DFT results

Within HSE, a Ge(N) center in β-Si₃N₄ (charge 0, spin 1/2, on the N site with 3 Si at a mean 1.73 Å, about C3h symmetry, nucleus: N with 3 Si at 1.73 Å, 5.77 Å from the atom with the most spin, mean of 2 alike) (remark: this charge is never the stable one) is found to have a smallest-magnitude principal value of the ¹⁴N hyperfine tensor of 0.33 MHz, a ¹⁴N principal hyperfine coupling constant (middle by magnitude) of 0.33 MHz, a largest-magnitude principal value of the ¹⁴N hyperfine tensor of 1.02 MHz and a core-polarization correction to the ¹⁴N Fermi-contact hyperfine coupling of -0.18 MHz.